Relaxed structures from a DFT study of a Ge dangling bond (backed by three Ge) near the interface of GeO2 on Ge(001)

They can include metastable forms and reference structures, such as a clean host or a free molecule. Learned potentials proposed many of the starting structures, and made any amorphous part.

A reaction's end (Ge124H8NO63, net moment 1 μB), relaxed in r2SCAN:
196
Lattice="11.3532 0 0 0 11.3532 0 0.4811 -0.3806 28.5721" pbc="T T T"
H 0.464 5.233 0.216
H 4.288 9.324 0.232
O 4.957 4.975 0.263
O 5.769 0.458 0.567
H 10.758 6.367 0.639
O 3.168 2.898 0.909
O 8.759 8.15 0.857
N 11.325 5.612 1.022
Ge 7.165 1.278 1.331
Ge 9.929 9.402 1.412
Ge 2.013 1.67 1.501
Ge 4.298 4.072 1.638
Ge 10.155 4.303 1.653
Ge 7.51 7.136 1.699
Ge 2.126 7.474 1.747
Ge 3.921 9.211 1.7
Ge 8.666 11.168 2.656
Ge 0.23 2.738 2.848
Ge 3.089 11.229 2.823
Ge 5.94 2.76 2.877
Ge 0.24 8.418 2.945
Ge 3.03 5.618 3.007
Ge 5.841 8.389 2.958
Ge 8.741 5.601 3.114
Ge 10.107 1.249 4.154
Ge 4.521 1.284 4.265
Ge 1.583 4.172 4.332
Ge 1.584 9.944 4.315
Ge 7.291 9.866 4.26
Ge 7.283 4.141 4.388
Ge 4.522 6.933 4.418
Ge 10.223 7.014 4.413
Ge 0.142 -0.061 5.717
Ge 3.059 2.723 5.661
Ge 8.749 2.68 5.669
Ge 3.036 8.443 5.68
Ge 8.721 8.456 5.697
Ge 5.914 11.261 5.726
Ge 5.893 5.535 5.831
Ge 0.23 5.563 5.806
Ge 1.606 1.347 7.091
Ge 7.327 1.315 7.138
Ge 10.131 4.119 7.13
Ge 7.324 7.024 7.131
Ge 4.464 9.835 7.109
Ge 10.113 9.853 7.149
Ge 4.437 4.115 7.165
Ge 1.657 7.015 7.15
Ge 3.023 -0.092 8.483
Ge 0.214 2.739 8.546
Ge 5.888 2.717 8.545
Ge 8.72 5.578 8.51
Ge 0.197 8.416 8.532
Ge 5.878 8.419 8.535
Ge 8.713 -0.092 8.58
Ge 3.048 5.577 8.569
Ge 4.431 1.305 9.924
Ge 7.298 4.182 9.921
Ge 10.125 6.981 9.939
Ge 1.632 9.839 9.915
Ge 10.159 1.323 9.972
Ge 1.609 4.159 9.974
Ge 4.481 6.997 9.969
Ge 7.275 9.837 9.973
Ge 8.738 2.8 11.323
Ge 3.049 8.444 11.341
Ge 0.229 -0.127 11.352
Ge 5.809 -0.109 11.354
Ge 3.042 2.724 11.363
Ge 5.882 5.555 11.371
Ge 11.53 5.577 11.365
Ge 8.7 8.395 11.355
Ge 7.235 1.405 12.635
Ge 1.61 7.024 12.714
Ge 10.153 9.805 12.743
Ge 1.65 1.27 12.78
Ge 4.439 4.157 12.789
Ge 10.133 4.173 12.818
Ge 7.282 6.976 12.784
Ge 4.415 9.845 12.831
Ge 8.656 -0.031 13.936
Ge 2.985 5.605 14.134
Ge 0.239 2.692 14.151
Ge 5.867 2.729 14.185
Ge 8.719 5.62 14.235
Ge 5.826 8.377 14.186
Ge 11.588 8.385 14.197
Ge 3.015 -0.106 14.32
Ge 10.082 1.245 15.428
Ge 7.339 9.875 15.359
Ge 1.641 4.137 15.55
Ge 7.266 4.181 15.592
Ge 4.315 7.026 15.627
Ge 4.547 1.269 15.688
Ge 10.203 6.973 15.677
Ge 1.562 9.798 15.751
Ge 9.185 8.984 16.636
Ge 8.909 2.859 16.798
Ge 10.924 10.794 16.805
Ge 3.364 3.044 16.924
Ge 5.66 5.473 16.913
Ge 6.018 11.112 16.941
Ge 11.351 5.226 16.987
Ge 2.94 8.364 17.227
O 10.075 4.054 17.332
O 4.521 4.255 17.546
H 6.872 0.574 17.905
O 6.411 6.444 18.214
O 8.38 8.94 18.236
O 8.382 2.132 18.339
O 2.556 2.469 18.399
H 0.542 5.44 18.38
O 2.042 7.255 18.379
Ge 4.634 9.713 18.373
O 10.882 0.17 18.452
O 3.872 -0.25 19.196
O 10.579 7.414 19.214
O 1.144 9.531 19.462
O 6.678 3.907 19.584
Ge 0.907 7.809 19.608
O 5.445 8.751 19.638
Ge 9.193 8.413 19.684
Ge 8.178 3.008 19.826
Ge 6.348 7.261 19.762
Ge 11.238 10.66 19.924
Ge 2.632 3.042 20.039
O 9.605 3.941 20.16
O 3.762 4.362 20.238
O 1.079 3.7 20.441
O 7.938 7.524 20.485
O 9.859 9.771 20.577
Ge 5.432 4.454 20.712
Ge 3.962 0.256 20.85
O 5.679 6.165 20.974
O 0.593 0.363 21.078
O 3.094 1.744 21.107
O 7.971 1.946 21.198
O 5.627 0.576 21.303
Ge 10.915 3.717 21.291
O 1.169 7.34 21.267
O 3.426 10.286 21.835
Ge 6.468 1.893 22.077
O 5.649 3.449 22.134
O 10.811 5.174 22.208
O 10.641 2.392 22.384
O 5.697 8.517 22.451
Ge 11.704 6.59 22.63
Ge 11.533 0.917 22.682
Ge 4.375 9.517 23.075
O 10.536 -0.263 23.477
O 7.664 6.422 23.468
O 10.405 7.473 23.455
O 1.677 1.088 23.557
O 4.694 6.111 23.641
Ge 6.096 7.194 23.556
O 1.661 6.145 23.687
O 6.745 1.6 23.758
H 4.093 3.327 23.832
O 3.166 8.535 23.852
O 3.176 3.586 23.985
Ge 3.189 6.824 24.224
O 4.956 10.775 24.15
Ge 9.151 6.681 24.425
O 7.939 10.475 24.386
Ge 6.496 0.091 24.6
Ge 2.103 2.392 24.65
O 0.585 3.242 24.779
Ge 9.467 -0.093 24.862
O 9.73 5.114 24.963
O 5.975 8.141 25.045
H 9.274 1.342 25.293
Ge 10.974 4.239 25.821
O 8.686 7.654 25.823
O 3.056 6.646 25.952
O 2.856 1.678 26.064
O 11.757 7.983 26.119
O 10.035 10.285 26.202
O 6.418 0.593 26.274
O 1.543 10.49 26.305
Ge 7.042 7.949 26.4
O 0.668 5.261 26.769
Ge 1.524 6.798 26.785
Ge 11.488 9.578 26.806
O 10.289 3.026 26.879
Ge 2.637 0.26 27.064
O 6.429 6.537 27.206
O 6.814 9.36 27.41
O 4.133 10.756 27.412
Ge 5.885 10.861 27.529
O 8.046 4.3 27.773
Ge 9.287 3.176 28.322
H 1.914 7.076 28.257
O 1.82 0.711 28.545
O 8.549 1.579 28.538
Ge 6.938 5.461 28.492
O 11.375 9.441 28.552

A reaction's end (Ge124H8NO63, net moment 1 μB), relaxed in r2SCAN:
196
Lattice="11.3532 0 0 0 11.3532 0 0.4811 -0.3806 28.5721" pbc="T T T"
H 4.349 9.252 0.093
O 4.742 5.205 0.255
O 5.867 0.464 0.588
O 3.147 2.871 0.828
O 8.391 8.483 0.961
Ge 7.252 1.334 1.31
Ge 2.032 7.413 1.315
Ge 9.765 9.565 1.393
Ge 1.964 1.687 1.457
Ge 4.222 4.103 1.548
Ge 10.182 4.375 1.514
Ge 3.846 9.175 1.519
Ge 7.388 7.155 1.698
Ge 0.184 8.396 2.671
Ge 3.043 11.203 2.713
Ge 8.607 11.241 2.743
Ge 0.177 2.784 2.775
Ge 5.93 2.826 2.753
Ge 2.894 5.637 2.847
Ge 5.689 8.369 2.922
Ge 8.758 5.639 2.996
Ge 4.502 1.304 4.133
Ge 10.071 1.308 4.145
Ge 1.514 9.897 4.159
Ge 7.175 9.871 4.208
Ge 1.509 4.205 4.263
Ge 7.257 4.193 4.287
Ge 4.361 6.928 4.338
Ge 10.199 7.068 4.293
Ge 3.021 2.738 5.55
Ge 8.69 2.732 5.62
Ge 2.935 8.451 5.62
Ge 8.662 8.474 5.602
Ge 0.11 11.268 5.618
Ge 5.84 -0.059 5.664
Ge 0.166 5.606 5.73
Ge 5.809 5.552 5.721
Ge 1.573 1.344 6.989
Ge 7.261 7.034 7.033
Ge 4.391 9.855 7.032
Ge 7.274 1.336 7.073
Ge 4.391 4.115 7.085
Ge 10.075 4.162 7.071
Ge 1.586 7.026 7.106
Ge 10.058 9.862 7.071
Ge 2.971 -0.074 8.425
Ge 8.651 5.601 8.449
Ge 8.668 -0.077 8.509
Ge 0.174 2.747 8.453
Ge 5.839 2.73 8.487
Ge 3.003 5.581 8.498
Ge 5.83 8.438 8.451
Ge 11.483 8.429 8.481
Ge 4.387 1.315 9.87
Ge 10.121 1.337 9.899
Ge 1.569 4.156 9.907
Ge 7.25 4.192 9.869
Ge 4.443 7.007 9.896
Ge 10.062 6.996 9.89
Ge 7.231 9.847 9.907
Ge 1.581 9.851 9.856
Ge 0.189 -0.109 11.295
Ge 5.77 -0.101 11.299
Ge 3.008 2.737 11.318
Ge 8.699 2.806 11.265
Ge 5.839 5.57 11.317
Ge 11.487 5.58 11.299
Ge 8.652 8.412 11.315
Ge 3.012 8.451 11.278
Ge 7.198 1.409 12.588
Ge 1.62 1.275 12.732
Ge 1.583 7.02 12.654
Ge 7.233 6.987 12.743
Ge 10.121 9.824 12.696
Ge 4.411 4.169 12.752
Ge 10.098 4.175 12.763
Ge 4.38 9.848 12.783
Ge 8.621 -0.021 13.898
Ge 11.566 2.7 14.1
Ge 2.959 5.615 14.105
Ge 11.576 8.397 14.137
Ge 5.844 2.737 14.155
Ge 8.677 5.619 14.18
Ge 5.784 8.384 14.16
Ge 2.988 -0.1 14.282
Ge 7.316 9.875 15.328
Ge 10.062 1.254 15.38
Ge 1.623 4.129 15.514
Ge 7.252 4.178 15.576
Ge 4.282 7.031 15.625
Ge 10.183 6.975 15.587
Ge 4.521 1.273 15.663
Ge 1.554 9.789 15.726
Ge 9.168 8.959 16.587
Ge 10.893 10.777 16.736
Ge 8.934 2.881 16.782
Ge 6.023 -0.218 16.915
Ge 3.337 3.043 16.927
Ge 11.346 5.265 16.918
Ge 5.639 5.469 16.901
O 10.079 4.098 17.32
Ge 2.955 8.408 17.262
O 4.49 4.262 17.537
H 6.902 0.628 17.833
O 6.385 6.424 18.211
O 8.405 8.841 18.199
O 8.459 2.144 18.331
H 0.565 5.597 18.275
O 10.829 0.165 18.366
O 2.545 2.467 18.406
Ge 4.696 9.723 18.394
O 2.088 7.401 18.521
O 10.675 7.478 19.343
O 3.95 11.082 19.26
O 6.751 3.896 19.573
O 5.492 8.735 19.65
Ge 9.208 8.403 19.685
O 1.131 9.702 19.657
Ge 8.258 3.007 19.826
Ge 6.364 7.224 19.77
Ge 0.974 7.965 19.76
Ge 11.115 10.771 19.909
Ge 2.641 2.977 20.072
O 9.652 3.987 20.173
O 3.865 4.201 20.3
O 1.145 3.765 20.47
O 7.965 7.482 20.473
O 9.75 9.843 20.53
Ge 5.528 4.403 20.74
Ge 3.988 0.23 20.919
O 11.583 0.682 20.978
O 5.691 6.129 20.984
O 2.924 1.595 21.095
O 8.06 1.896 21.16
O 5.629 0.659 21.349
Ge 10.975 3.861 21.305
O 1.318 7.499 21.411
O 3.494 10.248 21.916
Ge 6.594 1.89 22.116
O 10.895 5.382 22.119
O 5.888 3.495 22.194
O 5.687 8.425 22.523
O 10.699 2.696 22.566
Ge 11.28 1.056 22.656
Ge 0.465 6.705 22.727
Ge 4.433 9.494 23.174
O 10.099 -0.048 23.257
O 10.477 7.598 23.481
O 3.355 2.932 23.628
O 7.721 6.413 23.574
O 1.342 0.955 23.68
Ge 6.112 7.136 23.66
O 7.003 1.505 23.753
O 4.668 6.101 23.848
O 1.706 6.233 23.873
H 3.93 3.563 24.077
O 3.232 8.6 24.075
O 5.055 10.791 24.172
Ge 9.253 6.774 24.45
Ge 3.212 6.906 24.5
Ge 2.1 2.228 24.607
O 7.96 10.328 24.625
Ge 6.596 0.073 24.655
Ge 9.565 -0.311 24.909
O 0.868 3.43 24.895
O 10.067 5.336 25.069
O 5.985 8.142 25.108
O 10.543 9.766 25.572
H 9.534 0.946 25.755
O 8.739 7.728 25.84
O 2.847 1.53 26.024
Ge 11.202 4.322 25.964
O 3.161 6.654 26.235
O 6.461 0.633 26.309
Ge 7.092 7.961 26.427
O 1.74 10.21 26.502
O 10.172 3.165 26.784
O 0.56 7.726 26.903
Ge 11.582 9.44 26.912
Ge 2.681 0.181 27.109
H 9.377 5.911 27.052
O 6.633 6.424 27.103
O 0.924 5.078 27.157
Ge 1.835 6.6 27.405
O 6.843 9.351 27.453
O 4.213 10.796 27.519
Ge 5.96 10.886 27.56
H 10.674 5.856 28.003
N 9.668 5.97 28.021
O 7.628 3.861 28.066
Ge 9.249 3.194 28.299
H 9.523 6.945 28.273
O 10.82 9.88 28.43
O 1.776 0.696 28.514
Ge 6.88 5.398 28.51
O 8.798 1.482 28.567

A reaction's end (Ge124H8NO63, net moment 1 μB), relaxed in r2SCAN:
196
Lattice="11.3532 0 0 0 11.3532 0 0.4811 -0.3806 28.5721" pbc="T T T"
O 8.34 1.887 0.031
H 4.334 9.273 0.08
O 4.769 5.162 0.246
O 5.856 0.506 0.583
O 3.145 2.858 0.843
O 8.479 8.396 0.848
H 11.252 5.286 1.06
Ge 7.259 1.337 1.319
Ge 2.046 7.417 1.317
Ge 9.772 9.541 1.362
Ge 1.968 1.663 1.466
Ge 3.865 9.163 1.514
Ge 4.231 4.084 1.552
Ge 10.191 4.308 1.563
Ge 7.446 7.128 1.639
Ge 0.195 8.398 2.668
Ge 3.06 11.186 2.716
Ge 8.598 11.202 2.729
Ge 0.169 2.715 2.809
Ge 5.935 2.815 2.77
Ge 2.897 5.624 2.837
Ge 5.728 8.332 2.881
Ge 8.762 5.618 3.009
Ge 4.508 1.286 4.14
Ge 10.069 1.255 4.153
Ge 7.176 9.84 4.202
Ge 1.527 9.886 4.162
Ge 1.512 4.182 4.253
Ge 7.265 4.183 4.294
Ge 4.382 6.91 4.316
Ge 10.212 7.057 4.286
Ge 3.028 2.725 5.55
Ge 8.698 2.708 5.618
Ge 2.955 8.433 5.608
Ge 8.673 8.456 5.6
Ge 0.117 11.243 5.628
Ge 5.818 5.54 5.721
Ge 0.176 5.589 5.724
Ge 5.848 11.271 5.662
Ge 1.578 1.331 6.989
Ge 7.269 7.02 7.033
Ge 4.398 9.838 7.033
Ge 7.282 1.316 7.071
Ge 4.401 4.101 7.083
Ge 10.084 4.144 7.065
Ge 1.601 7.009 7.097
Ge 10.067 9.84 7.075
Ge 2.978 -0.088 8.424
Ge 8.66 5.585 8.446
Ge 8.678 -0.092 8.509
Ge 0.181 2.735 8.454
Ge 5.847 2.713 8.485
Ge 3.012 5.567 8.497
Ge 0.143 8.409 8.479
Ge 5.839 8.425 8.452
Ge 4.393 1.302 9.87
Ge 10.128 1.325 9.9
Ge 1.578 4.144 9.907
Ge 7.257 4.177 9.867
Ge 4.45 6.994 9.896
Ge 10.072 6.98 9.888
Ge 1.588 9.838 9.855
Ge 7.238 9.835 9.909
Ge 0.197 -0.121 11.294
Ge 5.777 -0.111 11.301
Ge 3.016 2.725 11.319
Ge 8.705 2.794 11.266
Ge 5.847 5.557 11.316
Ge 11.495 5.568 11.301
Ge 3.02 8.441 11.278
Ge 8.661 8.4 11.314
Ge 7.203 1.399 12.591
Ge 1.626 1.263 12.734
Ge 1.589 7.011 12.655
Ge 7.24 6.976 12.742
Ge 10.128 9.814 12.697
Ge 4.419 4.159 12.753
Ge 10.104 4.164 12.763
Ge 4.386 9.838 12.786
Ge 8.627 -0.03 13.9
Ge 11.572 2.69 14.101
Ge 2.966 5.608 14.104
Ge 11.582 8.39 14.14
Ge 5.851 2.73 14.159
Ge 8.684 5.61 14.18
Ge 5.789 8.374 14.162
Ge 2.994 -0.11 14.286
Ge 7.321 9.867 15.329
Ge 10.066 1.247 15.384
Ge 1.629 4.122 15.511
Ge 7.26 4.174 15.579
Ge 4.284 7.025 15.629
Ge 10.187 6.969 15.588
Ge 4.525 1.268 15.667
Ge 1.559 9.781 15.733
Ge 9.173 8.953 16.59
Ge 10.897 10.773 16.742
Ge 8.942 2.879 16.786
Ge 6.03 -0.223 16.916
Ge 3.341 3.039 16.93
Ge 11.354 5.261 16.914
Ge 5.645 5.466 16.903
O 10.095 4.089 17.325
Ge 2.959 8.403 17.274
O 4.497 4.256 17.538
H 6.912 0.623 17.831
O 6.384 6.432 18.21
O 8.41 8.838 18.202
O 8.462 2.15 18.337
H 0.578 5.601 18.268
O 10.828 0.165 18.37
O 2.538 2.475 18.408
Ge 4.701 9.726 18.398
O 2.098 7.403 18.544
O 10.68 7.48 19.346
O 3.954 11.089 19.257
O 6.749 3.905 19.573
Ge 9.211 8.403 19.689
O 5.5 8.743 19.655
O 1.132 9.707 19.659
Ge 8.256 3.019 19.828
Ge 6.366 7.229 19.771
Ge 0.975 7.971 19.774
Ge 11.117 10.776 19.916
Ge 2.635 2.988 20.074
O 9.647 4.005 20.178
O 3.86 4.211 20.297
O 1.139 3.777 20.475
O 7.968 7.482 20.476
O 9.753 9.844 20.535
Ge 5.523 4.412 20.738
Ge 3.987 0.241 20.916
O 11.588 0.688 20.983
O 5.684 6.138 20.981
O 2.923 1.605 21.095
O 8.057 1.908 21.161
O 5.627 0.669 21.349
Ge 10.969 3.878 21.31
O 1.299 7.524 21.434
O 3.489 10.259 21.911
Ge 6.59 1.902 22.116
O 10.89 5.396 22.129
O 5.881 3.506 22.193
O 5.679 8.439 22.541
O 10.689 2.707 22.565
Ge 11.281 1.072 22.659
Ge 0.45 6.721 22.749
Ge 4.423 9.515 23.177
O 10.108 -0.045 23.254
O 10.462 7.601 23.518
O 3.34 2.964 23.63
O 7.709 6.437 23.612
O 1.332 0.992 23.698
Ge 6.105 7.166 23.694
O 7.004 1.517 23.751
O 4.663 6.131 23.886
O 1.698 6.259 23.891
H 3.906 3.612 24.067
O 3.225 8.627 24.088
O 5.046 10.817 24.167
Ge 9.24 6.775 24.492
Ge 3.199 6.936 24.519
Ge 2.083 2.277 24.62
O 7.957 10.34 24.616
Ge 6.593 0.084 24.651
Ge 9.557 -0.291 24.903
O 0.867 3.491 24.908
O 10.036 5.334 25.096
O 6.001 8.19 25.13
O 10.513 9.784 25.592
H 9.522 0.974 25.736
O 8.743 7.713 25.905
O 2.837 1.576 26.035
Ge 11.184 4.354 25.999
O 6.468 0.643 26.306
O 3.146 6.699 26.255
Ge 7.086 7.979 26.463
O 1.728 10.255 26.468
O 10.221 3.124 26.794
O 0.544 7.768 26.928
Ge 11.581 9.485 26.915
Ge 2.681 0.209 27.098
O 6.573 6.447 27.114
O 0.903 5.123 27.167
H 9.563 6.6 27.315
Ge 1.813 6.63 27.418
O 6.85 9.374 27.485
O 4.21 10.811 27.5
Ge 5.956 10.906 27.561
O 7.684 3.882 28.022
N 9.759 5.97 28.101
Ge 9.292 3.207 28.292
O 10.851 9.931 28.447
O 1.78 0.692 28.517
Ge 6.887 5.385 28.479
H 10.565 6.406 28.543

A reaction's end (Ge124H8NO63, net moment 1 μB), relaxed in r2SCAN:
196
Lattice="11.3532 0 0 0 11.3532 0 0.4811 -0.3806 28.5721" pbc="T T T"
O 4.996 4.831 0.137
H 4.441 9.36 0.152
O 5.701 0.506 0.565
H 10.124 6.468 0.749
O 3.133 2.868 0.824
N 10.775 5.682 0.884
O 8.761 8.045 0.877
Ge 2.126 7.534 1.248
Ge 7.123 1.314 1.28
Ge 9.813 9.448 1.354
Ge 1.982 1.659 1.459
Ge 4.255 4.05 1.549
H 0.153 6.006 1.516
Ge 3.926 9.245 1.571
Ge 9.848 4.14 1.691
Ge 7.438 7.095 1.71
Ge 8.588 11.184 2.631
Ge 0.264 8.435 2.707
Ge 0.191 2.752 2.778
Ge 5.893 2.78 2.841
Ge 2.943 5.689 2.766
Ge 3.076 11.23 2.757
Ge 5.778 8.402 2.908
Ge 8.612 5.582 3.181
Ge 10.056 1.259 4.099
Ge 4.486 1.286 4.214
Ge 1.556 4.232 4.212
Ge 1.554 9.915 4.2
Ge 7.221 9.882 4.222
Ge 4.415 6.93 4.3
Ge 10.224 7.053 4.28
Ge 7.172 4.118 4.427
Ge 8.705 2.674 5.639
Ge 3.015 2.753 5.568
Ge 2.98 8.44 5.607
Ge 8.694 8.467 5.604
Ge 0.111 11.275 5.62
Ge 0.198 5.596 5.713
Ge 5.862 11.273 5.693
Ge 5.774 5.559 5.782
Ge 1.564 1.354 7
Ge 7.272 7.037 7.042
Ge 4.411 9.836 7.049
Ge 7.287 1.312 7.107
Ge 4.362 4.12 7.131
Ge 10.1 4.145 7.054
Ge 1.611 7.023 7.096
Ge 10.077 9.857 7.08
Ge 2.98 -0.073 8.416
Ge 8.674 5.596 8.434
Ge 8.684 -0.093 8.531
Ge 5.847 2.732 8.494
Ge 0.181 2.751 8.47
Ge 2.995 5.592 8.531
Ge 0.159 8.431 8.475
Ge 5.846 8.432 8.472
Ge 4.393 1.314 9.871
Ge 10.129 1.337 9.912
Ge 1.567 4.162 9.929
Ge 7.265 4.197 9.864
Ge 4.449 7.011 9.914
Ge 10.081 6.995 9.88
Ge 7.24 9.843 9.926
Ge 1.598 9.855 9.858
Ge 0.204 -0.107 11.296
Ge 5.775 -0.096 11.306
Ge 3.016 2.737 11.322
Ge 8.707 2.813 11.268
Ge 5.852 5.57 11.317
Ge 11.49 5.59 11.312
Ge 8.667 8.405 11.316
Ge 3.024 8.465 11.289
Ge 7.201 1.42 12.588
Ge 1.628 1.277 12.739
Ge 1.588 7.033 12.659
Ge 7.242 6.988 12.745
Ge 10.133 9.825 12.694
Ge 4.421 4.173 12.751
Ge 10.1 4.183 12.77
Ge 4.385 9.859 12.796
Ge 8.628 -0.015 13.886
Ge 11.572 2.708 14.098
Ge 2.965 5.624 14.096
Ge 11.579 8.403 14.145
Ge 5.848 2.745 14.157
Ge 8.683 5.626 14.186
Ge 5.79 8.389 14.158
Ge 2.996 -0.089 14.295
Ge 7.323 9.883 15.313
Ge 10.063 1.261 15.372
Ge 1.629 4.141 15.505
Ge 7.256 4.187 15.576
Ge 4.281 7.039 15.621
Ge 10.184 6.981 15.596
Ge 4.526 1.289 15.672
Ge 1.556 9.797 15.731
Ge 9.168 8.971 16.58
Ge 10.892 10.787 16.728
Ge 8.935 2.886 16.779
Ge 6.034 -0.211 16.9
Ge 3.338 3.065 16.926
Ge 11.352 5.268 16.916
Ge 5.642 5.481 16.892
O 10.098 4.087 17.317
Ge 2.95 8.41 17.266
O 4.49 4.283 17.543
H 6.913 0.619 17.832
O 6.392 6.46 18.184
O 8.391 8.88 18.189
O 8.44 2.155 18.325
H 0.575 5.596 18.273
O 10.808 0.184 18.354
O 2.508 2.513 18.396
Ge 4.693 9.743 18.37
O 2.091 7.41 18.539
O 3.954 -0.224 19.206
O 10.66 7.501 19.294
O 6.727 3.919 19.555
O 5.492 8.77 19.636
O 1.12 9.72 19.624
Ge 6.359 7.256 19.744
Ge 0.95 7.985 19.75
Ge 9.197 8.423 19.666
Ge 8.23 3.026 19.814
Ge 11.106 10.786 19.892
Ge 2.612 3.012 20.063
O 9.632 3.998 20.155
O 3.834 4.235 20.292
O 1.124 3.798 20.494
O 7.959 7.5 20.456
O 9.752 9.85 20.526
Ge 5.502 4.441 20.715
Ge 3.972 0.262 20.869
O 5.665 6.167 20.946
O 11.576 0.698 20.959
O 2.902 1.617 21.069
O 8.031 1.93 21.16
O 5.604 0.696 21.324
Ge 10.939 3.877 21.303
O 1.223 7.559 21.424
O 3.489 10.248 21.828
Ge 6.554 1.933 22.099
O 10.829 5.403 22.107
O 5.859 3.541 22.173
O 5.721 8.473 22.515
Ge 11.27 1.064 22.636
O 10.667 2.698 22.554
Ge 0.416 6.706 22.734
Ge 4.415 9.514 23.104
O 10.102 -0.06 23.231
O 3.388 2.885 23.632
O 7.729 6.441 23.605
O 10.479 7.552 23.62
O 1.338 0.952 23.651
O 6.932 1.557 23.745
Ge 6.137 7.188 23.661
O 4.706 6.132 23.786
O 1.725 6.189 23.779
O 3.21 8.598 23.973
H 3.957 3.517 24.085
O 4.978 10.825 24.12
Ge 3.216 6.902 24.387
Ge 6.51 0.112 24.622
Ge 2.096 2.217 24.588
Ge 9.233 6.712 24.557
O 7.88 10.378 24.553
O 0.869 3.438 24.822
Ge 9.48 -0.272 24.857
O 9.973 5.199 25.064
O 6.007 8.182 25.115
O 10.329 9.772 25.615
H 9.458 1.008 25.668
Ge 11.188 4.281 25.918
O 8.698 7.562 26.007
O 2.785 1.559 26.053
O 3.166 6.663 26.115
O 6.356 0.662 26.277
O 1.596 10.295 26.377
Ge 7.056 7.985 26.481
O 0.51 7.732 26.696
Ge 11.501 9.431 26.831
O 10.378 3.039 26.879
O 0.91 5.119 27.047
Ge 2.624 0.155 27.068
O 6.341 6.632 27.315
Ge 1.831 6.683 27.27
O 6.905 9.448 27.432
O 4.143 10.691 27.386
Ge 5.88 10.893 27.521
O 8.085 4.396 27.627
Ge 9.205 3.16 28.191
O 8.429 1.591 28.407
O 10.871 9.815 28.424
O 1.796 0.617 28.537
H 11.687 5.084 28.52
Ge 6.916 5.437 28.46
